Simulation summary

1. O₅S₂Ti₂Y₂ in No. 139: PBEsol (remark: doubtful) ε∞ (isotropic average) 6.941, mean long-wavelength refractive index 2.635
2. AlAs in No. 216, on the lattice of AlP: PBE ε∞ (isotropic average) 8.965, mean long-wavelength refractive index 2.994, birefringence (ne − no) 0.000; vs measured: unstrained AlAs (F-43m): electronic permittivity = 8.16 (300 K), refractive index = 2.95 (at 850 nm)
3. GeO₄Ti in No. 113, on the lattice of SnGeO4: PBE (remark: doubtful) ε∞ (isotropic average) 6.761, mean long-wavelength refractive index 2.600
4. MgCdTe2 in R3m: PBE (remark: doubtful) ε∞ (isotropic average) 6.936, mean long-wavelength refractive index 2.634
5. ordered In₀.₅Al₀.₅N in No. 115: PBEsol (remark: doubtful) ε∞ (isotropic average) 6.400, mean long-wavelength refractive index 2.530
6. In5ScN6 in P31m: r2SCAN+D3(BJ)-ATM (remark: doubtful) ε∞ (isotropic average) 6.939, mean long-wavelength refractive index 2.634
7. C in No. 63: r2SCAN+D3(BJ)-ATM ε∞ (isotropic average) 5.472, mean long-wavelength refractive index 2.339; vs measured: C (diamond, Fd-3m): electronic permittivity = 5.5, refractive index = 2.417 (white light)
8. alpha-quartz O₂Si, +3.6% biaxial strain in the (0001) plane: LDA ε∞ (isotropic average) 2.408, mean long-wavelength refractive index 1.552, birefringence (ne − no) -0.003; vs measured: unstrained O2Si (quartz, P3121): refractive index = 1.553 (at 589.3 nm, 293 K), size of the birefringence = 0.009 (amethyst quartz); unstrained O2Si (α-quartz, P3121): electronic permittivity = 2.4